Computed values

With PET-OMat-S (machine-learned potential), we obtain for AuPt<sub>2</sub>Fe [P4/mmm, tetragonal] an enthalpy of formation of -0.15 eV/atom.
With GGA-PBEsol, we obtain for Sn<sub>2</sub>NiCu<sub>2</sub>Au [C2/m, monoclinic] an enthalpy of formation of -0.13 eV/atom.
With GGA-PBEsol, we obtain for Ag<sub>3</sub>Au<sub>2</sub> [C2/m, monoclinic] an enthalpy of formation of -0.05 eV/atom.
Calculations on Ga3AlPSb3 [P3m1] with r2SCAN+SOC (remark: doubtful: it includes the strain energy of another functional's geometry) yield an enthalpy of formation of -0.28 eV/atom.
Calculations on Sn<sub>3</sub>InSe<sub>4</sub> [P4/mmm, tetragonal] with HSE (remark: doubtful: it includes the strain energy of another functional's geometry) yield an enthalpy of formation of -0.40 eV/atom.
Calculations on Sn<sub>2</sub>Au<sub>3</sub>Pd<sub>2</sub> [C2/m, monoclinic] with r2SCAN+SOC (remark: doubtful: it includes the strain energy of another functional's geometry) yield an enthalpy of formation of -0.22 eV/atom.
Calculations on Co<sub>3</sub>Ru<sub>7</sub> [P-6m2, hexagonal] with GGA-PBEsol yield an enthalpy of formation of 0.09 eV/atom.
With rVV10, we obtain for Ti3CN2 [Cmcm] (remark: doubtful: it includes the strain energy of another functional's geometry) an enthalpy of formation of -1.51 eV/atom.
With HSE, we obtain for AuPdPtTi [I-4m2, tetragonal] (remark: doubtful: it includes the strain energy of another functional's geometry) an enthalpy of formation of -0.74 eV/atom.
Calculations on AlWTaTi [F-43m, cubic] with r²SCAN yield an enthalpy of formation of -0.22 eV/atom.
With HSE, we obtain for Ba<sub>2</sub>N<sub>2</sub>Cl [C2/c, monoclinic] (remark: doubtful: it includes the strain energy of another functional's geometry) an enthalpy of formation of -1.26 eV/atom.
With GGA-PBEsol, we obtain for ordered Sn<sub>0.25</sub>Ge<sub>0.75</sub> [Pmm2, orthorhombic] an enthalpy of formation of 0.05 eV/atom.
Calculations on SrRh2SiGe [P4/nmm, tetragonal] with r²SCAN yield an enthalpy of formation of -0.83 eV/atom.
With GGA-PBEsol, we obtain for Cd<sub>7</sub>ZnSeTe<sub>7</sub> [Pmm2, orthorhombic] an enthalpy of formation of -0.39 eV/atom.
Calculations on Pd<sub>2</sub>FeS<sub>2</sub> [Ibam, orthorhombic] with r²SCAN (remark: doubtful: it includes the strain energy of another functional's geometry) yield an enthalpy of formation of -0.27 eV/atom.
Calculations on ordered Ba<sub>0.75</sub>Ca<sub>0.25</sub>S [Cmmm, orthorhombic] with r²SCAN yield an enthalpy of formation of -2.38 eV/atom.
Calculations on Hg<sub>2</sub>Zn<sub>2</sub>MgS<sub>3</sub>Se<sub>2</sub> [C2, monoclinic] with r²SCAN yield an enthalpy of formation of -0.74 eV/atom.
Calculations on KCsAs<sub>2</sub>F<sub>8</sub> [C2, monoclinic] with SevenNet-l3i5 (machine-learned potential) yield an enthalpy of formation of -2.48 eV/atom.
With MACE-MPA-0+D3(BJ) (machine-learned potential), we obtain for a freestanding sheet of CdAg<sub>2</sub>P<sub>2</sub>S<sub>6</sub> [C2/c, monoclinic] (number of layers: 1) an enthalpy of formation of -0.28 eV/atom.
Calculations on Ga<sub>6</sub>In<sub>2</sub>AsPSb<sub>6</sub> [Imm2, orthorhombic] with PET-OMAD-S (machine-learned potential) yield an enthalpy of formation of -0.14 eV/atom.
With GGA-PBEsol, we obtain for BiPd<sub>8</sub>P<sub>3</sub> [Cm, monoclinic] an enthalpy of formation of -0.44 eV/atom.
Calculations on Ru<sub>2</sub>Co<sub>3</sub>Rh<sub>3</sub> [P2/m, monoclinic] with BEEF-vdW (remark: doubtful: it includes the strain energy of another functional's geometry) yield an enthalpy of formation of 0.14 eV/atom.
Calculations on TaGaSrO<sub>5</sub> [C2/c, monoclinic] with WC (remark: doubtful: it includes the strain energy of another functional's geometry) yield an enthalpy of formation of -2.81 eV/atom.
Calculations on Cs<sub>2</sub>As<sub>3</sub> [Fmmm, orthorhombic] with GGA-PBEsol yield an enthalpy of formation of -0.43 eV/atom.